DFT results

Task: estimate the DFT (PBE) result for orthorhombic Ca2 In2 O5 (space group Ima2, #46) (+0.5% (001) biaxial strain).
Answer: strain energy per atom 0.446 meV/atom and mean in-plane stress σ_∥ (positive = tensile) 0.998 GPa

Task: estimate the DFT (PBE) result for tetragonal ordered Na0.5Li0.5H (space group P4/mmm, #123) (remark: doubtful).
Answer: effective mass of electrons 0.47 m0

Task: estimate the PET-OMat-S (machine-learned potential) result for tetragonal Fe3 Mn1 Ni3 Pd1 (space group P4mm, #99) (remark: without LO-TO splitting).
Answer: highest-frequency Γ mode without LO–TO splitting 268 cm^-1

Q: What does DFT-LDA give for orthorhombic ordered GeSe0.5Te0.5 (space group Pmn2_1, #31) ([001]–[010] shear strain: +3.38%)?
A: The calculated smallest valence-to-conduction band gap at the same k-point is 0.527 eV.

Q: What does LDA (VWN) give for trigonal ordered CuCl0.5I0.5 (space group P3m1, #156)?
A: The calculated smallest valence-to-conduction band gap at the same k-point is 0.388 eV.

Task: estimate the r2SCAN meta-GGA result for orthorhombic Al4 Cu2 Ni1 Pt1 (space group Pmm2, #25) ([001]–[010] shear strain: +2.25%).
Answer: average DOS within approximately ±0.2 eV of the Fermi level 0.235 states/eV per atom

Task: estimate the DFT (PBE) result for tetragonal ordered Zr0.5Ti0.5N (space group P4/mmm, #123).
Answer: elastic constant C13 115.2 GPa, elastic constant C33 551.9 GPa, elastic constant C44 135.2 GPa, Voigt-Reuss-Hill Poisson ratio ν_VRH 0.236, polycrystalline P-wave velocity 8.684 km/s and transverse wave speed c_T in a polycrystalline solid 5.107 km/s

Q: What does DFT (PBEsol) give for trigonal Co1 Cu1 Hf2 Sn2 (space group P3m1, #156) (remark: doubtful)?
A: The average DOS within approximately ±0.2 eV of the Fermi level is 0.154 states/eV per atom.

Q: What does DFT (PBEsol) give for hexagonal Al1 As3 Ga1 In1 (space group P6_3mc, #186) (remark: without LO-TO splitting)?
A: The highest-frequency Γ mode without LO–TO splitting is 361 cm^-1.

Q: What does SCAN give for trigonal C3 Ge2 Pb5 (space group P3m1, #156)?
A: The average DOS within approximately ±0.2 eV of the Fermi level is 0.232 states/eV per atom.

Task: estimate the DFT (PBEsol) result for trigonal C1 Ge1 Pb1 (space group P3m1, #156).
Answer: volumetric mass density 8.332 g/cm³, mean distance to the closest neighbouring atom 2.173 angstrom, lattice parameter along the a axis 3.406 angstrom, lattice parameter c 11.58 angstrom and mean bond length between the Pb site and its 4 nearest neighbours 2.755 angstrom

Q: What does PBE+U give for Ba3MnTa2O9 (space group P-3m1)?
A: The lattice parameter along the a axis is 5.873 angstrom and the lattice parameter c is 7.232 angstrom.
In the lab, it shows a = 5.814, c = 7.156 Å (perovskite, ceramic).